{"formula": "La₂O₃(0001) (hexagonal, hydroxylated, 10.0 OH/nm²)", "case": "C atom (in C6H17N2OZr; bonded to 3 H and N; one of 2 alike) of the adsorbed product of the step O-Zr(NEtMe)3* + H2O → O-Zr(NEtMe)2(OH)* + HNEtMe (earlier: Zr(NEtMe)4 binds at O-H and loses NEtMe as HNEtMe), coverage 0.83 per nm²", "xc": "r2SCAN+rVV10", "remark": "one of several forms of this termination; the surface is metastable, as it has a lower form; the product may have lower forms", "shortest C-H bond distance [Å]": 1.09, "longest C–H bond [Å]": 1.10, "C-N bond distance [Å]": 1.45, "z coordinate relative to the highest non-hydrogen atom of the slab without adsorbate [Å]": 4.3}
{"formula": "rutile SnO₂(110) hydroxylated to 4.7 terminal OH and 4.7 bridging OH per nm²", "case": "C atom (in C4H10Ga; bonded to 2 H, C and Ga; one of 2 alike) of the adsorbed product of the step O-H* + GaEt3 → O-GaEt2* + C2H6, coverage 0.78 per nm²", "xc": "r2SCAN+rVV10", "remark": "the product may have lower forms", "shortest C-H bond distance [Å]": 1.09, "longest C–H bond [Å]": 1.10, "C-C bond distance [Å]": 1.53, "C-Ga bond distance [Å]": 1.97, "z coordinate relative to the highest non-hydrogen atom of the slab without adsorbate [Å]": 2.0}
{"formula": "α-cristobalite SiO₂(101) with 4.9 Q³ silanols/nm²", "case": "C atom (in C6H17N3Zr; bonded to 2 H, N and Zr) of the adsorbed product of the step O-Zr(NMe2)3* + O → O-Zr(NMe2)2(NMeCH2)* + OH (earlier: Zr(NMe2)4 binds at O-H and loses NMe2 as HNMe2), coverage 0.61 per nm²", "xc": "r2SCAN+rVV10", "remark": "the product may have lower forms", "shortest C-H bond distance [Å]": 1.08, "longest C–H bond [Å]": 1.09, "C-N bond distance [Å]": 1.37, "C-Zr bond distance [Å]": 2.55, "z coordinate relative to the highest non-hydrogen atom of the slab without adsorbate [Å]": 3.0}
{"formula": "amorphous InGaZnO₄ with 6.9 OH groups/nm²", "case": "C atom (in C2H7NSi; bonded to 3 H and N; one of 2 alike) of the adsorbed product of the step O-H* + O-SiH(NMe2)2* → (O)2SiH(NMe2)* + HNMe2 (earlier: SiH(NMe2)3 binds at O-H and loses NMe2 as HNMe2), coverage 0.86 per nm²", "xc": "r2SCAN+rVV10", "remark": "one small patch, and a learned potential made the glass; the surface is metastable, as it has a lower form; the product may have lower forms", "shortest C-H bond distance [Å]": 1.09, "longest C–H bond [Å]": 1.10, "C-N bond distance [Å]": 1.46, "z coordinate relative to the highest non-hydrogen atom of the slab without adsorbate [Å]": 1.1}
{"formula": "hydroxyl-terminated monoclinic HfO₂ (1̄11) (terminal OH: 2.3 nm⁻², bridging OH: 2.3 nm⁻², H₂O: 2.3 nm⁻²)", "case": "C atom (in C6H18N3Sn; bonded to 3 H and N; one of 6 alike) of the adsorbed product of the step O-H* + Sn(NMe2)4 → O-Sn(NMe2)3* + HNMe2, coverage 0.76 per nm²", "xc": "r2SCAN+rVV10", "remark": "the product may have lower forms", "shortest C-H bond distance [Å]": 1.09, "longest C–H bond [Å]": 1.10, "C-N bond distance [Å]": 1.44, "z coordinate relative to the highest non-hydrogen atom of the slab without adsorbate [Å]": 0.9}
{"formula": "pristine C54 TiSi₂(001)", "case": "C atom (bonded to 3 H and C, and to Ti of the surface; one of 2 alike) of intact adsorbed Ti(OiPr)4, coverage 0.64 per nm²", "xc": "r2SCAN+rVV10", "remark": "the thin slab distorts; the surface is metastable, as it has a lower form", "shortest C-H bond distance [Å]": 1.09, "longest C–H bond [Å]": 1.11, "C-C bond distance [Å]": 1.54, "adsorbate–surface C–Ti bond length [Å]": 2.73, "z coordinate relative to the highest non-hydrogen atom of the slab without adsorbate [Å]": 2.7}